Compound, Case, Method, Remark, Result
Zn-on-Al substitutional defect near the amorphous Al2O3/amorphous InGaZnO4 heterointerface, "d = 0.0 Å from interface 1 into a-InGaZnO4, local coordination 5 × O", HSE06, one site in one model; a metastable level; this method missed its lab check; includes rebonding, "vertical CTL (0 → -1) referenced to the VBM of a-InGaZnO4 2.51 eV; lattice relaxation energy following the vertical 0 → -1 transition 1.33 eV; vertical CTL (-1 → 0) referenced to the VBM of a-InGaZnO4 0.18 eV; lattice relaxation energy following the vertical -1 → 0 transition 1.01 eV; total mass-weighted displacement, 0/-1 6.5 amu^½ Å"
N-on-O substitutional defect near the amorphous SiO2/amorphous InGaZnO4 heterointerface, "d = 5.5 Å from interface 1 into a-SiO2, local coordination 2 × Si", HSE06, one site in one model; one charge is only metastable; this method missed its lab check, "vertical CTL (-1 → 0) referenced to the VBM of a-InGaZnO4 1.47 eV; lattice relaxation energy following the vertical -1 → 0 transition 1.39 eV; total mass-weighted displacement, 0/-1 2.8 amu^½ Å"